Calculated properties

crystal  space group  case  experimental value  functional  formation energy from the elements [eV/atom]
Pb2S  P-3m1  -  -  r²SCAN+rVV10  -0.23
Ra₂CaMoO₆  Fm3̄m  -  -  PBEsol  -2.73
Zn₂SnS₄  I4̄2m  -  -  r²SCAN+rVV10  -0.73
Sr₂LuTaO₆  P2₁/m  -  -  r²SCAN  -3.44
Ca₂IrAu  Fm3̄m  -  -  PBE  -0.46
Th(CO₃)(TeO₃)  P2₁/c  -  -  r²SCAN  -2.24
MnCr₂O₅  C2/c  -  -  r²SCAN  -2.24
TlCdBr₃  Pnma  -  -  HSEsol  -0.97
WCl₄  P1̄  -  WCl4 (C2/m): formation enthalpy -448 kJ/mol (298 K)  r²SCAN+U+rVV10  -0.97
BaRh₃In₂  P6mm  ISPIN = 1  -  r²SCAN  -0.44
Hf₂ZnSb₂  Immm  -  -  r²SCAN  -0.35
Ac₂CuO₄  I4/mmm  -  -  r²SCAN  -2.83
NaBaTiNbO6  R3m  -  -  r²SCAN  -3.06
RbCN  R3m  -  RbCN (Fm-3m): formation enthalpy -117 kJ/mol (298.15 K)  PBEsol  -0.19
GdPd₃Te₄  Pm3̄n  -  -  r²SCAN  -0.66
Sc₃Ti₂Pt₃  P6₃/mcm  -  -  r²SCAN  -1.04